First-principles data

Within r2SCAN meta-GGA, ThMn2Se4 (I422) is found to have a maximum on-site magnetic moment of 4.11 Bohr magnetons, a saturation magnetisation μ_0M_s of 0.00 T and an energy advantage of parallel spin alignment over the best alternative arrangement of -175 meV per magnetic atom.